compound, system, method, remark, result
"TaBr5 on Si-precovered (11.8 nm⁻²), Si-terminated TaSi2(10-12)", surface cell area 1.53 nm², r2SCAN+rVV10//rev-vdW-DF2, the same calculation in rev-vdW-DF2 missed its lab check on clean surfaces, E_ads (negative if bound) -1.66 eV
Ge in place of one Ti atom 0.8 Å below the Si/Ti-terminated TiSi(210) surface, axes b < c < a, rev-vdW-DF2, this method missed its lab check on pure metals, "formation energy of substitutional Ge on the Ti site (referenced to the elemental solids) 2.69 eV; seg. energy (ref. like site at depth 5.1 Å, negative favors this site) -1.38 eV"
ZnO (P63mc) at a doping level of 2.6×10²¹ cm⁻³ (6.25% substitution of Zn by P), "neutral dopants in periodic images, cell of undoped host at r2SCAN, C_s, no SOC", LAK on r2SCAN geometries, the same calculation in HSE06 missed its lab check; the Fermi level is uncertain, Fermi level relative to the valence band maximum 3.277 eV; blue shift of the absorption edge 2.041 eV
β-Ga2O3, "complex of an interstitial H atom and Ca at the Ga position, charge +1, spin 1/2, on the Ga site with 6 O at a mean 2.00 Å, about C1 symmetry, nucleus: Ga with 6 O at 1.94 to 2.07 Å, 4.39 Å from the atom with the most spin", r2SCAN on HSE06 geometries, the isotropic part lacks core polarization; in a test radical the isotropic part was over 25% off the all-electron value, A_iso(⁶⁹Ga) -15.3 MHz; axial hyperfine coupling constant b of ⁶⁹Ga (with A∥ = a + 2b) 0.87 MHz